manganese gallate (I-4, tetragonal), Fe_{Mn}, 1-in-5 replacement by HISS (remark: doubtful) -> calculated widest band gap in the vicinity of the Fermi level 2.918 eV
Ti2Si (P31m, trigonal), neutral H_{i}, supercell size: 27 atoms, chemical potential limit: Si-rich by r2SCAN-L (remark: doubtful: it includes the strain energy of another functional's geometry) -> E_form -0.5 eV